DFT results

Q: What does r2SCAN meta-GGA give for substitutional Mo on the Nb site (Mo_Nb) in Ta4NbN5 in P-6m2 (on 1 of 4 sublattice sites)?
A: The lattice parameter a is 2.936 Å, the unit-cell parameter c is 14.39 Å, the mean distance between the dopant and its 6 nearest neighbours is 2.218 Å and the per-atom volume change ΔV/V0 is -0.401 %.

Q: What does DFT (PBE) give for a neutral Zn vacancy (V_Zn) in ZnO in F-43m (32-atom host supercell) (remark: doubtful: the moment doesn't fit the electron count, so bands are partly filled on this k-mesh)?
A: The calculated maximum bandgap in the neighbourhood of the Fermi energy is 0.942 eV and the calculated HOMO-LUMO energy gap ΔEHL is 0.000 eV.
When undoped ZnO (zinc blende, F-43m) is measured, the band gap is 3.27 eV.

Q: What does PBE+D3 give for a neutral native As interstitial (As_i) in wurtzite AlAs (48-atom host supercell)?
A: The total magnetization of the cell is 0.996 μ_B and the maximum site-projected spin moment is 0.293 μ_B.

Task: estimate the DFT (PBEsol) result for the Sc3C2F(11-20) surface in P-3m1 (6.6 Å thin film).
Answer: surface energy 2.09 J m-2